DFT results

## SiSI₂ (C2/m)
rev-vdW-DF2 results
remark: doubtful
mean atomic volume: 32.0 A^3/atom

## CrCS (Pmn2₁), -0.8% (001) biaxial strain
SCAN results
mean atomic volume: 11.1 A^3/atom

## HfSnO₄ (Cmmm)
GGA-PBEsol results
mean atomic volume: 12.5 A^3/atom

## ordered Ta₀.₅Nb₀.₅As₀.₃₇₅P₀.₆₂₅ (Pm), +0.8% [100] uniaxial strain
PET-MAD-S 1.6 (machine-learned potential) results
mean atomic volume: 16.5 A^3/atom